Simulation summary

* Ta2HfC3 (111) in P4/nmm, no. 129: DFT-r2SCAN work function 3.36 eV
* AgBa3N (110) in Pm-3m, no. 221: DFT-PBEsol work function 2.25 eV
* HfNi in Pnma, (101) surface, no spin: DFT-r2SCAN work function 3.22 eV
* Al2Ru3Mg2 (001) in I4/mmm, no. 139: DFT-r2SCAN work function 3.08 eV
* MnVP (210) in Pnma, no. 62: DFT-r2SCAN work function 4.45 eV
* Ti13Se8S18 in P-3, (0001) surface: r²SCAN+rVV10 work function 5.76 eV
* Ga2CuMg (112) in Cmcm, no. 63: DFT-r2SCAN work function 4.24 eV
* La3CBi in Pm-3m, (110) surface: r²SCAN+rVV10 work function 2.49 eV
* Fe2Cr (21-30) in P-3m1, no. 164: DFT-r2SCAN work function 4.40 eV
* Sn7Pt4Mg (102) in I-42m, no. 121: DFT-PBEsol work function 4.44 eV
* Hf12N13 (10-11) in R-3, no. 148: DFT-r2SCAN work function 2.82 eV
* MnAs (0001) in P63/mmc, no. 194: DFT-r2SCAN work function 4.90 eV
* Al3Pt6Ge2Si (100) in P21, no. 4: DFT-r2SCAN work function 4.41 eV
* Zr6Na3N8 (0001) in P-3m1, no. 164: DFT-r2SCAN work function 3.48 eV
* D022 Pt3V (112) in I4/mmm, no. 139: DFT-r2SCAN work function 5.16 eV
* TiTc2Si in Fm-3m, (311) surface: DFT-r2SCAN work function 3.82 eV
* Al2ScTe4 (0001) in R-3m, no. 166: r²SCAN+rVV10 work function 3.30 eV
* Ir2TaTi (111) in P4/mmm, no. 123: DFT-r2SCAN work function 4.40 eV
* Ni3P in I-4, (001) surface, no spin: DFT-r2SCAN work function 5.03 eV
* TiThN2 (001) in Pmmn, no. 59: DFT-r2SCAN work function 2.13 eV
* Zr7C4N2S2 (0001) in P-3m1, no. 164: DFT-r2SCAN work function 6.26 eV
* Al2VGe (112) in I4/mmm, no. 139: DFT-r2SCAN work function 4.36 eV
* Rh2Zr2N (01-11) in P-3m1, no. 164: DFT-r2SCAN work function 3.34 eV
* Mo2N (10-13) in P63/mmc, no. 194: DFT-r2SCAN work function 4.25 eV; vs experiment: Mo2N (phase not stated): work function = 5.33 eV
* AcO (10-13) in P-3m1, no. 164: r²SCAN+rVV10 work function 2.62 eV
* LaRu2ZnP in P4/nmm, (103) surface: DFT-r2SCAN work function 3.65 eV
* Nb4TbS8 (0001) in P63/mmc, no. 194: DFT-r2SCAN work function 2.79 eV
* Fe5Th (11-22) in P6/mmm, no. 191: DFT-r2SCAN work function 3.66 eV
* NiSc2Si6 (151) in Cmmm, no. 65, without spin polarization: DFT-r2SCAN work function 4.39 eV
* Co2Ga2Rh3Te8 in P-3m1, (0001) surface: r²SCAN+rVV10 work function 4.01 eV
* Ni3Co (02-21) in R-3m, no. 166: DFT-r2SCAN work function 4.79 eV
* RhMg6 (110) in Cmcm, no. 63: DFT-r2SCAN work function 3.55 eV